Simulation summary

Calculations on wolframite-type GaNbO4 with r2SCAN meta-GGA yield a closest interatomic contact involving gallium of 1.940 Å. With r2SCAN+D3(BJ), we obtain for Ca2LaY (P4mm, No. 99) a heat of formation of 0.05 eV per atom. With r2SCAN meta-GGA, we obtain for BaMgCu2 (R-3m, No. 166) (in the unit cell of BaMgAu2) an average DOS within approximately ±0.2 eV of the Fermi level of 0.542 states/eV per atom and an average band velocity magnitude at E_F of 5.697 10⁵ m/s. Calculations on Hg3Cd3SeTe5 (P3m1) with PET-MAD-S 1.6 (machine-learned potential) yield a bulk modulus B_0 of 39 GPa. With DFT-LDA, we obtain for Ag2CuSbTe4 (I-42m) a volume per atom of 30.1 Å3/atom. With r2SCAN meta-GGA, we obtain for CsZnBiF6 (P312) (-1.5% biaxial strain in the (10-10) plane, other dimensions held) an average distance from each atom to its closest neighbor of 2.165 Å, a minimum first-shell distance around Zn of 2.034 Å and a d_max from Zn to its first coordination shell of 2.039 Å. Calculations on Rb2Ca2AsSb (P4mm, No. 99) with DFT (PBEsol) yield a static k value of 12.8. With r2SCAN meta-GGA, we obtain for Sr2LuWO6 (C2/m, No. 12) (remark: without LO-TO splitting) a highest phonon wavenumber at q = 0 (without LO–TO splitting) of 811 cm-1. Calculations on CaY2InC (P4/mmm, No. 123) with r2SCAN meta-GGA yield a resistivity ρ at 300 K of 129.7 uOhm cm. Calculations on Mg2LiTlSe4 (Cm, No. 8) with r2SCAN meta-GGA yield a mean distance between the thallium site and the 4 closest atoms of 2.683 Å. Calculations on TaRuFeZn (F-43m, No. 216) with HSE06 hybrid DFT yield a net magnetic moment μ of 0.49 μ_B/atom. With DFT-LDA, we obtain for Zn2OCl2 (P-3m1) (remark: without LO-TO splitting) a highest phonon wavenumber at q = 0 (without LO–TO splitting) of 412 cm-1.